Computed values

Crystal, Case, Theory, Theoretical electronic band gap [eV]
GaB3N2P2, "sheet, ΔL/L_0 = +2% along the in-plane direction orthogonal to a shortest lattice vector, other dimensions clamped", HSE06, 2.59